Q: What does HSE06 give for Cs2NiO4 [Pnma]?
A: The theoretical E_g is 2.57 eV.

Q: What does r2SCAN give for a W3Al(110) slab [P4/mmm, tetragonal]?
A: The surface formation energy is 2.30 J/m^2.

Task: estimate the r2SCAN result for TiNiRh2 [P63/mmc].
Answer: bulk modulus K 231 GPa

Q: What does evGW0 give for B2O3 [C2/c, monoclinic]?
A: The theoretical E_g is 9.71 eV.
In experiments on B2O3 (amorphous), the optical gap is 7.2 eV (UV absorption edge).